DFT results

## RuCo₂Ni₂ (No. 12)
DFT (PBEsol) results
magnetic moment: 0.84 μB per atom

## WCu₅ (No. 155), on the lattice of WPt5
DFT (r2SCAN) results
magnetic moment: 0.25 μB per atom